F/Mo(110) at a coverage of 4.8 atoms/nm², recoil ejection of MoF2 from the surface, kick along the outward normal to the group MoF2 as a whole with ligands that it shared with its neighbours, which has 10 Mo-Mo and 4 F-Mo bonds to the surface and whose Mo lies 1.37 Å below the highest atom, 0.84 nm² cell at 0 K, one trajectory after a recoil of 10.04 eV
functional: r2SCAN molecular dynamics
m(MoF$_{2}$) within the atomic spheres at t = 161.02 fs: 3.20 μ_B
m(MoF$_{2}$) within the atomic spheres at t = 203.51 fs: 3.36 μ_B